{"compound": "4H-CSi", "space_group": "#186", "system": "pair made of a C antisite on the Si site and H at an interstitial site, 4H polytype, charge 0, Cs symmetry, local vibrational mode: the highest of 5, mainly a stretch of C-H", "method": "DFT-r2SCAN", "fraction of the mode's kinetic energy localized on the defect's H atom": 0.93, "fractional contribution to the mode kinetic energy from a C neighbour 1.10 Å away from the H of the defect": 0.07, "tilt of the defect H atom's oscillation direction away from the c-axis [°]": 71}